| Crystal | Case | Method | Remark | Result |
|---|---|---|---|---|
| amorphous Al2O3 with 7.2×10¹⁴ OH/cm² | reaction O-[C3H9Si]* + InMe3 → O-InMe2* + [C3H9Si]Me (InMe3 = trimethylindium) at a full inhibitor layer of (dimethylamino)trimethylsilane (bound by SiMe3(NMe2) + H* → SiC3H9* + C2H7N; 2.7 per nm²), less one molecule per cell,, 1.11 nm² slab cell, gas phase at 10 Pa | transition-state theory on optB88-vdW//r²SCAN+rVV10 | not checked against measurements; one patch of a glass that a learned potential made; the slab has a lower form; with estimated vibrations | log10 of the rate constant from the adsorbed state in s⁻¹ at 250 °C -17.6 |
| clean Cu(111) | reaction CoCp(CO)2 → C7H4CoO2* + H* (by C-H scission; CoCp(CO)2 = dicarbonyl(cyclopentadienyl)cobalt), surface cell area 0.88 nm² | r²SCAN+rVV10 | this method missed its lab check on barriers | energy of the transition state with respect to the separated reactants -0.09 eV |